DFT results

When silver niobate (AgNbO3) in I4cm is calculated with DFT-r2SCAN, the magnetic moment per atom is 0.00 μ_B/atom.

When KBa2Nb3O10 in Amm2 is calculated with DFT-r2SCAN, the magnetic moment per atom is 0.00 μ_B/atom.